Sr2Au2ZnSi5 in Amm2, +0.5% uniaxial strain along [100]
functional: GGA-PBEsol
near-Fermi-level density of states (DOS, window half-width ≈ 0.2 eV): 0.363 states/eV per atom
strain energy: 0.089 meV/atom
uniaxial stress (+ tensile, − compressive): 0.349 GPa

La6Ti3O2 in I4/mmm
functional: GGA-PBEsol
near-Fermi-level density of states (DOS, window half-width ≈ 0.4 eV): 1.185 states/eV per atom
VRH shear modulus G: 20.95 GPa
E_Hill: 51.86 GPa
elastic constant C11: 77.88 GPa
elastic constant C12: 35.56 GPa
elastic constant C13: 8.34 GPa